First-principles data

| compound | system | theory | remark | result |
|---|---|---|---|---|
| amorphous In-Ga oxide (In:Ga = 2:1) | O atom (bonded to 3 In and 1 Ga; 3.13 Å from the defect) at interstitial H (charge +1; as a hydroxyl; nearest metals In at 2.5 Å, In at 2.5 Å, In at 2.6 Å, In at 2.9 Å and Ga at 3.0 Å) | LAK on r2SCAN geometries | such values missed their lab check; a learned potential made the glass | C_Q(¹⁷O) 2.01 MHz |
| amorphous In-Ga-Zn-O (In:Ga:Zn = 1:4:1) | O atom (neighbours Ga at 1.89 Å (which has 4 O), Ga at 1.93 Å (4 O), Ga at 1.95 Å (4 O); 2.32 Å from the defect) at an O vacancy with one H 2.5 Å away (charge +1; as H on metal; the missing O was bonded to 3 Ga; the metals nearest to the vacant site are Ga at 1.8 Å, Ga at 2.2 Å, Ga at 2.3 Å, Zn at 2.8 Å and Ga at 3.1 Å) | r2SCAN | such values missed their lab check; a learned potential made the glass | C_Q(¹⁷O) 6.70 MHz; electric-field-gradient (EFG) asymmetry η 0.16 |
| Ga-Zn-O in the amorphous phase (Ga:Zn at. ratio 1:5) | O atom (bonded to 4 Zn at 1.88 to 2.08 Å) (the higher in coupling of 2 such), pristine structure from quench run 4 | r2SCAN | such values missed their lab check; a learned potential made the glass | C_Q(¹⁷O) 3.99 MHz; electric-field-gradient (EFG) asymmetry η 0.32 |
| amorphous In-Ga-Zn-O (In:Ga:Zn = 3:1:1) | O atom (bonded to 3 In and 1 Zn; 2.91 Å from the defect) at interstitial H (charge -1; as a hydroxyl; nearest metals In at 2.7 Å, In at 2.7 Å, In at 2.7 Å, In at 2.8 Å and Ga at 3.1 Å) | HSE06 on r2SCAN geometries | such values missed their lab check; a learned potential made the glass; metals trap two of the electrons, and in HSE06 such forms are almost never as stable as charge +1; includes a lasting rearrangement of the glass | C_Q(¹⁷O) 3.67 MHz |
| Ga-Zn-O in the amorphous phase (Ga:Zn at. ratio 1:1) | O atom (bonded to 2 Ga and 1 Zn; 3.24 Å from the defect) at interstitial H (charge +1; as a hydroxyl; nearest metals Ga at 2.4 Å, Ga at 2.5 Å, Ga at 2.6 Å, Zn at 2.9 Å and Zn at 3.1 Å) | HSE06 on r2SCAN geometries | such values missed their lab check; a learned potential made the glass; includes a lasting rearrangement of the glass | C_Q(¹⁷O) 5.60 MHz |
| low-density amorphous InGaZnO4 (4.75 g/cm³) | O atom (bonded to 2 Ga and 1 Zn; 2.56 Å from the defect) at an O vacancy holding two H (charge 0; as two H on metals; the missing O was bonded to 2 In, 1 Ga and 1 Zn; nearest metals In at 2.0 Å, Ga at 2.3 Å, Zn at 2.6 Å, In at 2.6 Å and Zn at 3.5 Å) | LAK on r2SCAN geometries | such values missed their lab check; a learned potential made the glass; includes a lasting rearrangement of the glass | C_Q(¹⁷O) 4.65 MHz |
| In-Ga-O in the amorphous phase (In:Ga at. ratio 1:2) | O atom (bonded to 1 In and 2 Ga at 1.85 to 2.30 Å), pristine structure from quench run 3 | r2SCAN | such values missed their lab check; a learned potential made the glass | C_Q(¹⁷O) 6.17 MHz; electric-field-gradient (EFG) asymmetry η 0.61 |
| amorphous Ga-Zn oxide (Ga:Zn = 5:1) | O atom (bonded to 3 Ga; 3.09 Å from the defect) at an O vacancy (charge +2; the missing O was bonded to 3 Ga and 1 Zn; nearest metals Ga at 1.9 Å, Ga at 2.3 Å, Zn at 2.5 Å, Ga at 2.8 Å and Ga at 3.0 Å) | LAK on r2SCAN geometries | such values missed their lab check; a learned potential made the glass; includes a lasting rearrangement of the glass | C_Q(¹⁷O) 6.17 MHz |
| amorphous In-Ga-Zn-O (In:Ga:Zn = 3:2:1) | O atom (bonded to 3 In and 1 Ga; 3.31 Å from the defect) at an O vacancy (charge +2; the missing O was bonded to 1 Ga and 3 Zn; nearest metals Zn at 2.4 Å, Zn at 2.5 Å, Zn at 2.6 Å, Ga at 2.7 Å and In at 3.1 Å) | r2SCAN | such values missed their lab check; a learned potential made the glass | C_Q(¹⁷O) 3.65 MHz; electric-field-gradient (EFG) asymmetry η 0.57 |
| In-Zn-O in the amorphous phase (In:Zn at. ratio 2:1) | O atom (bonded to 4 In; 3.77 Å from the defect) at an O vacancy holding one H (charge +1; as H on metal; the missing O was bonded to 1 In and 2 Zn; nearest metals Zn at 1.9 Å, In at 1.9 Å, Zn at 2.4 Å, In at 3.4 Å and In at 3.5 Å) | LAK on r2SCAN geometries | such values missed their lab check; a learned potential made the glass | C_Q(¹⁷O) -2.46 MHz |
| amorphous In-Ga-Zn-O (In:Ga:Zn = 1:3:6) | O atom (bonded to 1 In, 1 Ga and 1 Zn at 1.83 to 2.06 Å), pristine structure from quench run 8 | HSE06 on r2SCAN geometries | such values missed their lab check; a learned potential made the glass | C_Q(¹⁷O) 4.58 MHz |
| non-crystalline In2O3 | O atom (bonded to 4 In; 3.84 Å from the defect) at interstitial H (charge -1; as H on metal; nearest metals In at 1.9 Å, In at 2.0 Å, In at 2.8 Å, In at 3.3 Å and In at 3.6 Å) | LAK on r2SCAN geometries | such values missed their lab check; a learned potential made the glass; usually not the lowest form at this charge | C_Q(¹⁷O) 1.58 MHz |
| amorphous In-Ga-Zn-O (In:Ga:Zn = 4:1:1) | O atom (neighbours Ga at 1.85 Å (which has 5 O), In at 2.17 Å (6 O), In at 2.23 Å (7 O), Zn at 2.46 Å (5 O); 2.44 Å from the defect) at interstitial H (charge -1; as H on metal; nearest metals Zn at 1.6 Å, In at 1.9 Å, Ga at 2.8 Å, In at 2.9 Å and Ga at 3.0 Å) | HSE06 on r2SCAN geometries | such values missed their lab check; a learned potential made the glass; usually not the lowest form at this charge; includes a lasting rearrangement of the glass | C_Q(¹⁷O) 3.85 MHz; electric-field-gradient (EFG) asymmetry η 0.10 |
| amorphous In-Ga-Zn-O (In:Ga:Zn = 1:3:2) | O atom (bonded to 1 In, 1 Ga and 2 Zn; 3.85 Å from the defect) at interstitial H (charge -1; as H on metal; nearest metals Ga at 1.8 Å, Zn at 1.8 Å, Zn at 2.8 Å, In at 2.9 Å and Ga at 3.1 Å) | HSE06 on r2SCAN geometries | such values missed their lab check; a learned potential made the glass; usually not the lowest form at this charge | C_Q(¹⁷O) 3.77 MHz |
| amorphous In-Ga-Zn-O (In:Ga:Zn = 10:1:1) | O atom (bonded to 2 In and 1 Ga; 3.19 Å from the defect) at interstitial H (charge +1; as a hydroxyl; nearest metals In at 2.8 Å, Zn at 2.8 Å, In at 2.9 Å, Ga at 3.4 Å and In at 3.7 Å) | LAK on r2SCAN geometries | such values missed their lab check; a learned potential made the glass; includes a lasting rearrangement of the glass | C_Q(¹⁷O) 4.35 MHz |
| amorphous In-Ga-Zn-O (In:Ga:Zn = 1:1:4) | O atom (bonded to 1 In and 2 Zn at 1.92 to 2.07 Å), pristine structure from quench run 6 | r2SCAN | such values missed their lab check; a learned potential made the glass; the sign means little, as η is near 1 | C_Q(¹⁷O) -2.83 MHz; electric-field-gradient (EFG) asymmetry η 0.98 |